Calculated properties

tetragonal WPt₂Cu [P4/mmm], (100) plane strained biaxially by -0.75% | HSE06 hybrid DFT | theoretical E_g: 0.00 eV
monoclinic VPtGe [P2₁/m], (100) plane strained biaxially by +1.5% | PBEsol+DMFT | theoretical E_g: 0.00 eV
orthorhombic ScSbS₂F₂ [Pmn2₁] | SCAN+rVV10 | theoretical E_g: 2.78 eV
tetragonal MoCo [P4/mmm] | HSE06 hybrid DFT | theoretical E_g: 0.00 eV
hexagonal SrPt₃Ga₂ [P6/mmm] | r2SCAN meta-GGA | theoretical E_g: 0.00 eV
monoclinic ordered Sc₀.₅In₀.₅N [P2/m] | TASK | theoretical E_g: 2.42 eV
orthorhombic AuAg₃ [Pmm2] | HSE12s | theoretical E_g: 0.00 eV
tetragonal LaMoGeN [P4/nmm] | HSE06 hybrid DFT | theoretical E_g: 0.00 eV
tetragonal Ta₃Pd₂ [I4/mmm], (001) plane strained biaxially by +1% | HSE06 hybrid DFT | theoretical E_g: 0.00 eV
monoclinic Bi₂InSbTe₆ [Cm] | HSE06+D3(BJ) | theoretical E_g: 0.68 eV
orthorhombic YIn₂Ga₂N₅ [Imm2], at the lattice parameters of ScIn₂Ga₂N₅ | r2SCAN meta-GGA | theoretical E_g: 0.96 eV
cubic NbCo₂Ti [Fm3̄m] | HSE03 | theoretical E_g: 0.00 eV